First-principles data

Er3Cu3Sb4 [I-43d]
functional: DFT-r2SCAN
volume per atom: 21.4 Å³/atom